With r2SCAN, we obtain for I migration by the interstitial mechanism in RhSi (Pnma) (at rest I takes a site of Si and pushes that atom out, at the highest saddle for diffusion within the (100) plane, I next to 4 Rh and 6 Si, host Si/Rh displaced off the lattice sites) a Bader charge of I of 0.06 e and a Bader volume of I of 20.2 Å³.

Calculations on iodine trapped by the aluminum vacancy in rhodium aluminide (#221) (I with 8 Rh and 6 Al neighbors) with r2SCAN yield a Bader charge of I of 0.02 e and a Bader volume of I of 17.9 Å³.

Calculations on an I atom (in I2Ti; bonded to Ti, and to Ni of the surface; one of 2 alike) of reacted TiI4 (split into I2Ti (on Ni and Si), I (on Si) and I (on Ni)) on bare NiSi (010) substrate (Pnma axes, b < a, c) (coverage = 0.89/nm2) with r2SCAN on r2SCAN+rVV10 geometries (remark: the thin slab distorts; the surface is metastable, as it has a lower form; other products may be lower) yield a Bader charge of I (ground state) of -0.43 e, a Bader charge of I (with the core hole, counting its charge) of 0.02 e, an adsorbate's gain of Bader electrons with the core hole (which overstates the charge transfer) of 0.71 and a range of the initial-state I 3d5/2 shifts over the like atoms (highest less lowest) of 0.10 eV.

With r2SCAN on r2SCAN+rVV10 geometries, we obtain for an I atom (bonded to Hf, and to 3 Co of the surface) of intact adsorbed HfI4 on Co(0001) (clean surface) (coverage = 1.19/nm2) a Bader charge of I (ground state) of -0.43 e, a Bader charge of I (with the core hole, counting its charge) of -0.03 e and an adsorbate's gain of Bader electrons with the core hole (which overstates the charge transfer) of 0.75.

With r2SCAN on r2SCAN+rVV10 geometries, we obtain for an I atom (bonded to Si, and to Mg of the surface; one of 2 alike) of intact adsorbed SiH2I2 on bare (100) face of MgO (coverage = 0.71/nm2) a Bader charge of I (ground state) of -0.63 e, a Bader charge of I (with the core hole, counting its charge) of 0.07 e and an adsorbate's gain of Bader electrons with the core hole (which overstates the charge transfer) of 0.14.